Simulation summary

crystal & space group & system & method & remark & result \\
\hline
nickel tungsten oxide NiWO$_4$ & P2$_1$/c & - & PET-OMat-S (machine-learned potential) & - & Hill-averaged shear modulus G$_H$ 85.52 GPa; E$_{VRH}$ 218.1 GPa; Poisson's ratio from the Hill-averaged bulk and shear moduli 0.275; polycrystalline longitudinal sound velocity 6.091 km s⁻¹; transverse wave speed c$_T$ in a polycrystalline solid 3.393 km s⁻¹; Θ$_D$ (elastic) 499.5 K \\
La2Y4Sn3O2 & I4/mmm & neutral Y-on-Sn antisite (9-fold site), 33-atom cell, from the pure elements & DFT-PBEsol & - & formation energy 3.58 eV \\
BaCuPS$_4$ & I$\bar{4}$ & - & DFT-HSE06 & - & calculated band gap 3.39 eV \\
SrY2Sn9 & P4/mmm & neutral Sn vacancy (site 3 of 4), 24-atom cell, from the pure elements & DFT-r2SCAN & doubtful & formation energy 0.54 eV \\